* HF$_{2}$⁻ attack, with NH$_{4}$⁺, on the Si-Si bond of SiH(OH)-Si in water, at an edge site of a ten-atom Si cluster capped with H that models a Si(100) surface, 3 additional explicit water molecules, 1 M preassociated etchant, associative pathway: ωB97M-V/C-PCM//B3LYP-D4 (remark: this method missed its lab check) Gibbs energy of the product complex relative to the separated reactants (25 °C) -56.3 kJ/mol
* Si–Si bond scission by NH$_{2}$O⁻ in water for the silicon model cluster SiHF$_{2}$–SiH$_{3}$, 3 additional explicit water molecules, 1 M etchant, associative mechanism: ωB97M-V/C-PCM//B3LYP-D4 (remark: this method missed its lab check) Gibbs energy of the product complex relative to the separated reactants (25 °C) -177.0 kJ/mol